Calculated properties

BaZnO$_{2}$ (barium zinc oxide) (P3$_{1}$21, trigonal) | py-sc-fermi, on r2SCAN's energies with HSE06's band edges (remark: or more) | depth of E$_{F}$ below the CBM at room temperature 0.64 eV